At the r2SCAN level, Cu10Hf7 [No. 64] shows a calculated density of 11.77 g cm⁻³, a decomposition energy ΔE_d (compound minus competing phases) of -25 meV atom⁻¹, a cohesive energy of 5.10 eV per atom and an electronic DOS g(E_F) of 0.57 per eV per atom.
According to r2SCAN, HfPtZn2 [Fm-3m] has a calculated density of 13.66 g cm⁻³, a decomposition energy ΔE_d (compound minus competing phases) of 179 meV atom⁻¹, a cohesive energy of 4.26 eV per atom and an electronic DOS g(E_F) of 0.31 per eV per atom.
According to r2SCAN, Nb4VS8 [P63/mmc] has a calculated density of 4.76 g cm⁻³, a decomposition energy ΔE_d (compound minus competing phases) of -8 meV atom⁻¹, a cohesive energy of 5.53 eV per atom and an electronic DOS g(E_F) of 0.36 per eV per atom.
According to r2SCAN, SrCa2Ag [Cmcm] has a calculated density of 3.09 g cm⁻³, a decomposition energy ΔE_d (compound minus competing phases) of 14 meV atom⁻¹, a cohesive energy of 2.37 eV per atom and an electronic DOS g(E_F) of 0.88 per eV per atom.
At the r2SCAN+rVV10 level, Pb2TeO5 [No. 15] shows a calculated density of 8.87 g cm⁻³, a decomposition energy ΔE_d (compound minus competing phases) of -31 meV atom⁻¹ and a cohesive energy of 4.19 eV per atom. Experimentally, it has a density of 8.806 g/cm³ (ottoite, calculated from X-ray cell).
According to r2SCANh, Ga24In7BN32 [No. 215] has a calculated density of 6.39 g cm⁻³ and a decomposition energy ΔE_d (compound minus competing phases) of 86 meV atom⁻¹.
At the r2SCAN level, BaMg4Ga2 [Cmmm] shows a calculated density of 3.56 g cm⁻³, a decomposition energy ΔE_d (compound minus competing phases) of 21 meV atom⁻¹, a cohesive energy of 2.35 eV per atom and an electronic DOS g(E_F) of 0.46 per eV per atom.
According to r2SCAN, L12 Co3Ta [No. 221] (no spin) has a calculated density of 12.73 g cm⁻³, a cohesive energy of 5.59 eV per atom and an electronic DOS g(E_F) of 0.624 per eV per atom. Experimentally, Co3Ta (α, Cu3Au type, Pm-3m) has a density of 12.25 g/cm³ (X-ray density, metastable phase, X-ray diffraction).
According to r2SCAN, marcasite-type CuSe2 has a calculated density of 6.26 g cm⁻³, a decomposition energy ΔE_d (compound minus competing phases) of 2 meV atom⁻¹, a cohesive energy of 3.12 eV per atom and an electronic DOS g(E_F) of 0.47 per eV per atom.
According to r2SCAN, Ge32PoSe31 [No. 221] has a calculated density of 5.76 g cm⁻³, a decomposition energy ΔE_d (compound minus competing phases) of 108 meV atom⁻¹ and a cohesive energy of 3.32 eV per atom.
According to r2SCAN, KV3O7 [Pmmn] has a calculated density of 3.16 g cm⁻³, a decomposition energy ΔE_d (compound minus competing phases) of 33 meV atom⁻¹ and a cohesive energy of 5.73 eV per atom.
According to r2SCAN, GaCdF5 [No. 15] (no spin) has a calculated density of 4.82 g cm⁻³ and a cohesive energy of 3.90 eV per atom.
According to r2SCAN+rVV10, CrSeBr [No. 59] has a calculated density of 4.94 g cm⁻³, a decomposition energy ΔE_d (compound minus competing phases) of 9 meV atom⁻¹ and a cohesive energy of 3.59 eV per atom.
According to r2SCAN, Ni3Fe5 [No. 123] has a calculated density of 8.30 g cm⁻³, a decomposition energy ΔE_d (compound minus competing phases) of 23 meV atom⁻¹, a cohesive energy of 4.72 eV per atom and an electronic DOS g(E_F) of 0.64 per eV per atom.
At the r2SCAN level, Ni3Ca2O8 [No. 12] shows a calculated density of 4.44 g cm⁻³, a decomposition energy ΔE_d (compound minus competing phases) of -2 meV atom⁻¹ and a cohesive energy of 4.84 eV per atom.
According to r2SCAN, LaSrCl5 [No. 15] has a calculated density of 3.63 g cm⁻³, a decomposition energy ΔE_d (compound minus competing phases) of 46 meV atom⁻¹ and a cohesive energy of 4.52 eV per atom.
At the r2SCAN level, Sr3BO3As [No. 194] shows a calculated density of 4.19 g cm⁻³, a decomposition energy ΔE_d (compound minus competing phases) of -52 meV atom⁻¹ and a cohesive energy of 5.47 eV per atom.
According to r2SCAN+rVV10, ZrSrGeO5 [No. 15] has a calculated density of 4.93 g cm⁻³, a decomposition energy ΔE_d (compound minus competing phases) of -2 meV atom⁻¹ and a cohesive energy of 6.31 eV per atom.
According to r2SCAN, AlKSb4 [No. 62] has a calculated density of 4.53 g cm⁻³, a decomposition energy ΔE_d (compound minus competing phases) of -32 meV atom⁻¹ and a cohesive energy of 2.76 eV per atom.
At the r2SCAN level, dmitryivanovite (Al2CaO4) shows a calculated density of 3.00 g cm⁻³, a decomposition energy ΔE_d (compound minus competing phases) of 10 meV atom⁻¹ and a cohesive energy of 6.26 eV per atom. When Al2CaO4 (P21/c) is measured, the density is 2.98 g/cm³.
According to r2SCAN+rVV10, InZnAsSe [No. 160] has a calculated density of 5.44 g cm⁻³, a decomposition energy ΔE_d (compound minus competing phases) of 49 meV atom⁻¹ and a cohesive energy of 3.07 eV per atom.
According to r2SCAN, VNi4Ge [C2/m] has a calculated density of 8.83 g cm⁻³, a decomposition energy ΔE_d (compound minus competing phases) of 37 meV atom⁻¹, a cohesive energy of 4.76 eV per atom and an electronic DOS g(E_F) of 0.61 per eV per atom.
According to r2SCAN, Rh4HoSi2 [No. 62] has a calculated density of 10.23 g cm⁻³, a decomposition energy ΔE_d (compound minus competing phases) of -11 meV atom⁻¹ and an electronic DOS g(E_F) of 0.36 per eV per atom.
At the r2SCAN+rVV10 level, Ca5Ge2N6 [No. 15] shows a calculated density of 3.69 g cm⁻³, a decomposition energy ΔE_d (compound minus competing phases) of 15 meV atom⁻¹ and a cohesive energy of 4.67 eV per atom.
At the r2SCANh level, Cu16Cd7PdO32 [I-4] shows a calculated density of 6.84 g cm⁻³ and a decomposition energy ΔE_d (compound minus competing phases) of 49 meV atom⁻¹.
At the r2SCAN level, CdCu4Si2S7 [No. 9] shows a calculated density of 4.17 g cm⁻³, a decomposition energy ΔE_d (compound minus competing phases) of 15 meV atom⁻¹ and a cohesive energy of 3.92 eV per atom.
According to r2SCAN, HfZrAs [Pnma] has a calculated density of 9.76 g cm⁻³, a decomposition energy ΔE_d (compound minus competing phases) of 16 meV atom⁻¹, a cohesive energy of 5.95 eV per atom and an electronic DOS g(E_F) of 0.68 per eV per atom.
According to r2SCAN+D4, MoZnTeO6 [No. 18] has a calculated density of 5.38 g cm⁻³ and a decomposition energy ΔE_d (compound minus competing phases) of 7 meV atom⁻¹. In experiments on it, the density is 5.412 g/cm³ (orthorhombic, from X-ray cell).
At the r2SCAN level, Hf2ScN3 [No. 164] shows a calculated density of 10.68 g cm⁻³, a decomposition energy ΔE_d (compound minus competing phases) of 11 meV atom⁻¹, a cohesive energy of 7.22 eV per atom and an electronic DOS g(E_F) of 0.24 per eV per atom.
At the r2SCAN level, Ga2ZnLi6 [No. 63] shows a calculated density of 2.97 g cm⁻³, a decomposition energy ΔE_d (compound minus competing phases) of 5 meV atom⁻¹, a cohesive energy of 2.10 eV per atom and an electronic DOS g(E_F) of 0.30 per eV per atom.
According to r2SCAN+rVV10, BiInS3 [Pnma] has a calculated density of 5.87 g cm⁻³, a decomposition energy ΔE_d (compound minus competing phases) of 43 meV atom⁻¹ and a cohesive energy of 3.44 eV per atom.
At the r2SCAN level, AlW2C [No. 194] shows a calculated density of 12.85 g cm⁻³, a decomposition energy ΔE_d (compound minus competing phases) of 196 meV atom⁻¹, a cohesive energy of 6.75 eV per atom and an electronic DOS g(E_F) of 0.64 per eV per atom.